Computed values

* monoclinic SnMgBi2O6 in P21/c: DFT-HSE06 calculated band gap 4.04 eV
* hexagonal ZnCu2Gd in P63/mmc: DFT-r2SCAN bulk modulus B_0 84 GPa
* monoclinic Mo2Ti2C3 in C2/m, dilute As solute: DFT-r2SCAN E_sol(As_C) 2.53 eV, enthalpy of solution of As substituting for C at the solubility limit 3.34 eV, volume change per As atom substituting for C 13.8 Å^3
* hexagonal Os3LuB2 in P6/mmm: DFT-r2SCAN density 16.20 g/cm^3, decomposition energy ΔE_d (compound minus competing phases) 89 meV per atom, atomisation energy per atom 7.21 eV atom⁻¹, density of states at the Fermi energy 0.45 per eV per atom
* orthorhombic AlGaFe in Pmmm: r2SCAN, from the Fermi surface mean free-carrier plasma frequency ω_pl 1.89 eV
* orthorhombic Cd3RhK in Imma: r2SCAN+rVV10 net magnetization 0.00 μB per atom
* Hf3AlN in Cmcm, (011) surface: r2SCAN+rVV10 work function Φ 3.84 eV
* orthorhombic Al2Ca4N(100) in Cmmm: DFT-r2SCAN r2SCAN-calculated energy of nondissociative adsorption of H2 -0.08 eV
* rhombohedral SnInO2 in R-3m: r2SCAN+rVV10, quasi-harmonic to first order mean linear thermal expansion coefficient at room temperature from r2SCAN 9.1 ppm/K, mean α_L (r²SCAN, 300–1000 K) 10.2 ppm/K, r2SCAN-calculated mean Grüneisen constant at room temperature 1.46, r2SCAN thermal pressure coefficient at room temperature 3.29 MPa/K
* Cd4Te3Se in Pmm2: r2SCAN with spin-orbit coupling valence-band-edge spin splitting calculated with r²SCAN 0.000 meV, linear spin-splitting coefficient at the valence band maximum (r2SCAN) 0.05 eV Å, r2SCAN Rashba fraction of the VBM spin texture 0.00 %, proportion of spin along one axis at the top of the valence band (r2SCAN meta-GGA) 55 %, overall uniaxial spin fraction at the valence band maximum in r²SCAN 55 %
* monoclinic Ni7Ta2(110) in C2/m, spin-unpolarized: DFT-r2SCAN specific surface energy 2.74 J/m²
* orthorhombic Zn2GeO4 in Pnma: DFT-HSE06 calculated smallest direct gap 4.04 eV [experimental value: Zn2GeO4 (R-3): band gap 4.68 eV]
* Li4GaF7 in P-1: r2SCAN+rVV10 heat of formation -3.11 eV atom⁻¹
* hexagonal Al2SrO4 in P6322: r2SCAN+rVV10 heat of formation -3.31 eV atom⁻¹ [experimental value: Al2SrO4 (α, P21): formation enthalpy -2338.9 kJ/mol (298 K)]
* hexagonal Pt5Gd3 in P-62m: r2SCAN+rVV10 (remark: the magnetic order is undecided) largest local moment 7.03 μB, saturation magnetisation μ_0M_s 0.00 T, magnitude of the spin polarisation of the Fermi-level density of states 0.00 %, min(E_non-FM) − E_FM -2 meV per magnetic atom
* orthorhombic Au4Ba3Sb4(110) in Immm: r2SCAN+rVV10 work function Φ 3.37 eV
* monoclinic ZrNF in P21/c, H interstitial (H_i): the study of a defect in HSE06 (with r2SCAN's lattice and size correction) HSE06 acceptor ionisation energy of the defect, measured from the top of the valence band 2.41 eV, depth of the deepest CTL from the closest band edge (HSE06 hybrid functional) 0.84 eV, interstitial H donor level below the CBM (HSE06) 0.84 eV, E_f(H_i⁺, E_F = E_VBM) from HSE06 referenced to H2(g) -0.65 eV
* rhombohedral CrSiS3 in R-3: r2SCAN+rVV10 bulk modulus B_0 43 GPa
* rhombohedral Hf2AsTe2 in R-3m: optB86b-vdW calculated band gap 0.00 eV
* rhombohedral NbTi3C2(01-12) in R-3m: DFT-r2SCAN specific surface energy 2.03 J/m²
* orthorhombic ordered Mg0.75Zn0.25S in Pmn21, spin-unpolarized: DFT-r2SCAN average volume per atom 21.8 Å^3/atom
* trigonal CaGe4O9 in P321: DFT-r2SCAN net magnetization 0.00 μB per atom
* monoclinic Ga3Ba3N5(100) in C2/c: learned potential, on a structure that it relaxed and DFT didn't E_ads(H) from an ML potential on its own relaxed geometry without DFT relaxation -0.82 eV, MLIP adsorption energy of N2 at the MLIP-relaxed geometry, without DFT relaxation -0.20 eV, MLIP adsorption energy of H relative to that of N2 (MLIP-relaxed structure, no DFT relaxation) -0.62 eV
* orthorhombic InLiTeS in I212121: r2SCAN+rVV10 elongation of the equilibrium crystal shape 1.1, Wulff shape flatness 1.029, fraction of the Wulff shape covered by the predominant {hkl} family 24 %, Wulff-averaged surface energy 0.53 J/m², formation energy of a 5 nm nanoparticle -0.795 eV atom⁻¹, Wulff shape sphericity Ψ 0.94